Computed values

- Nb$_2$Tl$_5$S$_4$Br$_9$ (Immm, #71), H$_{i}$ defect: r2SCAN+rVV10, against HSE06's band edges energy separation between the deepest defect level and the nearest band edge 1.17 eV, donor energy level below the bottom of the conduction band 1.17 eV, acceptor ionisation energy (E$_A$ − E$_V$) 1.43 eV, H⁺ interstitial formation energy at the valence band edge 0.62 eV
- Ni15Cu4Ga (P4/mmm): r2SCAN total magnetic moment per atom 0.40 μB/atom
- Ac3Mg2Au3In (Amm2), (001) surface: RPBE H adsorption energy (RPBE) -0.19 eV, ΔE$_{ads}$(CO) at the RPBE level -0.97 eV, ΔE(*H) − ΔE(*CO) (GGA-RPBE) 0.78 eV
- (010) TbSeO$_3$I surface (Pnma, #62): r2SCAN+rVV10 (remark: 4f levels left out) CBM depth below vacuum (semi-local functional) 3.09 eV, depth of the valence band maximum below the vacuum level in semilocal DFT 6.79 eV
- BeZn$_2$O$_3$ (Imm2, #44): the study of doping limits (r2SCAN, against HSE06's band edges) n-type doping limit (E$_{CBM}$ − E$_F$) -0.80 eV, p-type doping limit above the VBM 0.35 eV, minimum of the electron and hole doping limits -0.80 eV
- AlTiSi (Cmcm, #63), treated as non-magnetic: r2SCAN calculated electronic band gap 0.00 eV
- V$_5$Ge$_4$ (P2$_1$2$_1$2$_1$, #19): r2SCAN highest magnetic moment on any atom 1.66 μ_B, saturation magnetisation μ_0M_s 0.00 T, magnitude of the spin polarisation of the Fermi-level density of states 0.00 %
- chalcopyrite ZnSiAs$_2$ (I$\bar{4}$2d, #122): r2SCAN total magnetic moment per atom 0.00 μB/atom
- (111) Cr$_3$Nb$_3$C surface (Fd$\bar{3}$m, #227): PET-MAD, on structures that it relaxed and DFT didn't (remark: on the Nb side of (111), with the saddle 0.27 eV below the gas) H$_2$ dissociation barrier starting from the gas-phase molecule, with energies and relaxed structures from a machine-learned interatomic potential 0.00 eV
- LaAgTiO4 (P4/nmm): DD-RSH-CAM with spin-orbit coupling calculated DD-RSH-CAM minimum direct gap minus fundamental gap 0.13 eV
- GaAgTeSe (I2$_1$2$_1$2$_1$, #24), Fe$_{i}$ defect: the study of a defect (r2SCAN+rVV10, against HSE06's band edges) E$_{form}$ (mid-gap Fermi level, growth conditions favoring the defect) 1.81 eV, ΔE$_f$ of the interstitial (E$_F$ at mid-gap, μ of the pure element) 1.73 eV
- Pr3CuSi2 (Pnma), (101) surface plane: RPBE (remark: on (101), next to Pr) ΔE‡(N$_2$* dissociation, RPBE) 1.08 eV, DFT-RPBE transition state energy for dissociative chemisorption of N$_2$ -0.472 eV
- Na$_2$Cu(C$_3$H$_2$O$_3$N$_3$)$_4$·6H$_2$O (P$\bar{1}$, #2): r2SCAN+rVV10 formation energy per atom -0.84 eV atom⁻¹
- (10$\bar{1}$1) AlTi$_2$C MAX phase surface (P6$_3$/mmc, #194): r2SCAN surface energy 2.26 J/m^2
- (10$\bar{1}$4) ScKO$_2$ surface (R$\bar{3}$m, #166): r2SCAN ionization energy 4.13 eV
- NbCoLaCaO$_6$ (Pc, #7), V$_{O}^{×}$ defect: r2SCAN change in total supercell magnetisation on introducing a vacancy 0.93 μ_B